DFT results

1. WMoSSe3 [Pmc21], sheet, 2 layers: HSE06+D3 computed VBM–CBM gap 1.85 eV
2. Cu2HfIn [Fm-3m], (110) facet, 6.7 Å film: HSE06 computed VBM–CBM gap 0.00 eV
3. RuSn3Sr [I4mm], (100) facet, 9.6 Å film: HSE06 computed VBM–CBM gap 0.00 eV
4. BaIn2Ir4Sn4 [I-42m], (100) facet, 10.6 Å film: sX-LDA computed VBM–CBM gap 0.00 eV